Task: estimate the r2SCAN+rVV10 result for HBr on the clean, siloxane-closed (0001) surface of α-quartz SiO2 (coverage 0.70 per nm², intact).
Answer: distortion energy of the surface on adsorption 0.00 eV, distortion energy of the adsorbate, E_dist,ads 0.00 eV, interaction term of the adsorption energy, with adsorbate and surface in their deformed geometries -0.21 eV, nonlocal correlation contribution to the adsorption energy (dispersion) -0.10 eV, ΔZPVE upon adsorption 0.03 eV and highest-frequency harmonic mode of the adsorbate 2600 cm⁻¹

Task: estimate the DD-RSH-CAM result for a N interstitial defect in c-boron arsenide (remark: a lower state may be missing; this method missed its lab check on levels).
Answer: emission linewidth at 300 K for hole capture by the -1 charge state 0.25 eV

Q: What does transition-state theory on HSE06-D3(BJ)//r2SCAN+rVV10 give for the reaction O-H* + MoO2Cl2 → O-MoO2Cl* + HCl at a full inhibitor layer of butylphosphonic acid (bound by BuPO3H2 + OH* → PC4H10O3* + H2O; 4.5 per nm²), less one molecule per cell, on hydroxylated m-ZrO2(-111) with 4.5 × 10¹⁴ bridging OH/cm² (1.33 nm² cell, gas at 10 Pa) (remark: not checked against measurements; from a constrained structure, not a true saddle; the reference layer relaxed to a lower form; with estimated vibrations)?
A: The Arrhenius parameter E_a for the rate constant from the adsorbed state at 400 °C is 1.25 eV, the base-10 logarithm of the unimolecular rate constant from the adsorbed state in s⁻¹ at 400 °C is 3.9 and the lg of the reactive collision probability at the surface at 400 °C is -7.7.

Q: What does r2SCAN-D4/SMD//B3LYP-D4 give for the aqueous cleavage of the In-N bond of In(OH)F(H2O)-NHIn(OH)2(H2O) (a cluster model of InN) by water (3 further explicit waters, in pure water, hydrolysis) (remark: this method missed its lab check; the change with temperature is unreliable; the metal has fewer neighbors than in many solids, so may react far more easily than its film; the metal may hold too few waters; ωB97M-V's barriers on metals are below measured ones; forms with a further bridge, which can be much lower, were left out)?
A: The log10(k_Eyring/s⁻¹) per bond at 80 °C in pure water is 2.8 and the log10(k_Eyring/s⁻¹) per bond at 160 °C in pure water is 4.7.

Q: What does r2SCAN+rVV10 give for In/Nb co-substituted Pca2₁ HfO2 (In on 3.12% of cation sites, Nb on 3.12% of cation sites) (stress-free, one quasi-random Hf30InNbO64 cell, uniform polarization reversal with oxygen crossing the cation planes, through Pbcm) (remark: this method missed its lab check; real films switch at far lower fields)?
A: The intrinsic coercive field for forward switching, from the steepest slope of the energy path is 17.6 MV/cm and the ideal coercive field from the steepest point of the switching energy profile, backward is 17.8 MV/cm.

Task: estimate the rev-vdW-DF2 result for substitutional Ga on one Si site 4.5 Å below the Si-terminated IrSi(011) surface (axes b < a < c) (remark: this method missed its lab check on pure metals).
Answer: ΔE for host + GaH3(g) → host with Ga in place of one Si + 3/2 H2(g) + Si(s) -0.61 eV

Q: What does transition-state theory on HSE06-D3(BJ)//r2SCAN+rVV10 give for the reaction O-H* + Mo(cht)(CO)3 → O-Mo(CO)3(cht·H)* (Mo(cht)(CO)3 = tricarbonyl(cycloheptatriene)molybdenum) on amorphous TiO2 with 4.1 OH per 100 Å² of surface (1.46 nm² cell, gas at 10 Pa) (remark: r2SCAN+rVV10 missed its lab check on sticking probabilities; one patch of a glass that a learned potential made)?
A: The Arrhenius parameter E_a for the rate constant from the adsorbed state at 250 °C is 0.86 eV, the base-10 logarithm of the unimolecular rate constant from the adsorbed state in s⁻¹ at 250 °C is 3.5, the log10 k_r (reverse reaction, k_r in s⁻¹) at 250 °C is 6.8 and the log10 of the one-way (forward) rate per site in s⁻¹ at 250 °C, with no reverse reaction is 0.2.

Q: What does RPBE//rev-vdW-DF2 give for the reaction Si2H6* → 2 SiH3* on Si-terminated NiSi2(111) precovered with 3.3 acac per nm² (1.54 nm² cell, acac: acetylacetonate) (remark: not checked against measurements)?
A: The ΔE_r (each adsorbed species calculated separately) is 0.25 eV.